Simulation summary

| Formula | Symmetry | Case | Method | Remark | Result |
|---|---|---|---|---|---|
| ordered Na$_2$Si$_{0.5}$Ge$_{0.5}$O$_3$ | Cm | superlattice period 1 + 1 | r2SCAN meta-GGA | doubtful: it includes the strain energy of another functional's geometry | E$_f$ -2.28 eV/atom |
| MoTa | Pm$\bar{3}$m | superlattice period 1 + 1 | SCAN | - | electronic density of states near the Fermi level (within about 0.4 eV) 0.632 states/eV per atom; ħω_p (directional average) 8.273 eV; ρ$_{0λ}$ averaged over transport directions 6.731 10⁻¹⁶ Ω m² |
| Mg3In3Si2 | Pm | - | DFT (PBE) | - | a 6.732 angstrom; lattice constant b 4.246 angstrom; unit-cell parameter c 6.737 angstrom; theoretical density 4.297 g/cm^3; mean nearest-neighbour distance 2.772 angstrom; lattice angle β of the conventional cell 108.2 degrees |
| CuHgLi$_2$Sb$_2$ | P3m1 | superlattice period 1 + 1 | PW91 | - | electronic density of states near the Fermi level (within about 0.4 eV) 0.281 states/eV per atom |
| ordered In$_{0.5}$Ga$_{0.5}$P$_{0.5}$Sb$_{0.25}$As$_{0.25}$ | P3m1 | superlattice period 1 + 1 | PET-MAD-S 1.6 (machine-learned potential) | - | B$_0$ 58 GPa |
| Ge$_4$NiPd$_2$Pt | Pm | superlattice period 2 + 2 | DFT (PBEsol) | - | average volume per atom 15.3 Å³/atom |
| InGa3As2Sb2 | Pm | - | PET-OMAD-S (machine-learned potential) | - | average volume per atom 26.9 Å³/atom |
| ordered GaSe$_{0.5}$S$_{0.5}$ | - | two-dimensional crystal, bilayer, one layer rotated by 180°, S directly above Se | PBE+D3+SOC | doubtful | E$_{vac}$ − E$_{VBM}$ 5.50 eV |
| I$_2$SSb$_2$Te | Pmn2$_1$ | - | PBE+D3(BJ) | - | E$_f$ -0.44 eV/atom |
| S$_2$SiTa$_2$ | - | two-dimensional crystal, double layer, interlayer rotation 180°, S–S eclipsed across the interface | DFT-LDA | - | workfunction 5.35 eV |
| ordered PbHf$_{0.5}$Zr$_{0.5}$O$_3$ | P4mm | superlattice period 1 + 1 | HSE06@PBE | - | computed band gap E$_g$ 3.22 eV |
| CrN$_4$VW$_2$ | P2/m | superlattice period 1 + 1 | DFT (PBE) | - | V–neighbour distance averaged over the 6 closest atoms 2.119 angstrom; Cr–neighbour distance averaged over the 6 closest atoms 2.107 angstrom |
| ordered TiTa$_{0.5}$Nb$_{0.5}$CuRu | Pmmm | superlattice period 1 + 1 | WC | - | electronic density of states near the Fermi level (within about 0.4 eV) 0.781 states/eV per atom |
| MoSTe | P6$_3$mc | - | PBE+D3(BJ) | - | computed band gap E$_g$ 0.37 eV |
| Ag$_2$BiLi$_4$Sb | P$\bar{4}$m2 | superlattice period 3 + 3 | r2SCAN meta-GGA | - | average volume per atom 18.7 Å³/atom |
| B$_4$CoFe$_2$Ni | Pm | superlattice period 2 + 2 | DFT (PBE) | - | average volume per atom 7.9 Å³/atom |